Simulation summary

crystal; space group; theory; remark; formation energy [eV atom⁻¹]
Sr2ZrVO6; P4/mmm, #123; PBEsol; doubtful: it includes the strain energy of another functional's geometry; -3.07
ZrTi2Nb2N5; R3m, #160; WC; doubtful: it includes the strain energy of another functional's geometry; -1.62
La2Si3O9; P63/m, #176; PBE+D3(BJ); -; -3.17
Al2AsP; Imm2, #44; PBEsol; -; -0.10